When rock-salt europium monoxide is calculated with r2SCAN+D4, the local spin moment on Eu is 6.65 μ_B. In the lab, EuO (Fm-3m) shows an ordered moment of 6.9 μB (rock salt, for Eu).
We ran vdW-DF2 on KEuPSe4 in P21/m and found that its local spin moment on Eu is 6.77 μ_B.
When europium (Eu) in #229 is calculated with rVV10, the local spin moment on Eu is 6.97 μ_B. Experimentally, Eu (phase not stated) has an ordered moment of 5.9 μB (for Eu, 4.2 K, neutron diffraction).
When EuIrGe3 in I4mm is calculated with revPBE, the local spin moment on Eu is 6.72 μ_B.
We ran r2SCAN+rVV10 on EuKGeS4 in #4 and found that its local spin moment on Eu is 6.35 μ_B.
We ran PBEsol on Eu2O2(SO4) in C2/c and found that its local spin moment on Eu is 5.99 μ_B and its local spin moment on O is 0.22 μ_B.
When Ga2EuSe4 in #70 is calculated with r²SCAN, the local spin moment on Eu is 6.91 μ_B.
When europium hexaboride (EuB6) in #221 is calculated with LDA, the local spin moment on Eu is 6.61 μ_B.
When LiEuPSe4 in Ama2 is calculated with vdW-DF2, the local spin moment on Eu is 6.78 μ_B.
When ZnEu2BaO5 in #62 is calculated with LDA, the local spin moment on Eu is 5.97 μ_B.
We ran r2SCAN+rVV10 on EuK2GeSe5 in #14 and found that its local spin moment on Eu is 6.82 μ_B.
We ran r2SCAN+D3 on Ir2EuSi2 in #139 and found that its local spin moment on Eu is 6.66 μ_B.
When CdEuGeSe4 in #40 is calculated with PBE, the local spin moment on Eu is 6.78 μ_B.
When CdEuGeS4 in #40 is calculated with optB86b-vdW, the local spin moment on Eu is 6.74 μ_B.
We ran rev-vdW-DF2 on EuKSiS4 in #4 and found that its local spin moment on Eu is 6.38 μ_B.
When europium phosphate (EuPO4) in #14 is calculated with vdW-DF3-opt2, the local spin moment on Eu is 6.07 μ_B.
We ran PBE on W2BiEuO9 in #62 and found that its local spin moment on Eu is 5.99 μ_B.
When ZnEu2Ge2OS6 in #113 is calculated with rVV10, the local spin moment on Eu is 6.65 μ_B.
When rock-salt EuS in Fm-3m is calculated with rVV10, the local spin moment on Eu is 6.69 μ_B.
We ran r²SCAN on Mg2EuSb2 in #164 and found that its local spin moment on Eu is 6.93 μ_B.
We ran revPBE on Eu3Sb4S9 in #62 (remark: it relaxed far from the starting structure) and found that its local spin moment on Eu is 6.76 μ_B.
We ran PBE+D3 on In2EuAs2 in #194 and found that its local spin moment on Eu is 6.79 μ_B.
We ran r²SCAN on Ba2EuSbO6 in Fm-3m and found that its local spin moment on Eu is 5.90 μ_B.
We ran r²SCAN on In2Eu3P4 in #58 and found that its local spin moment on Eu is 6.82 μ_B.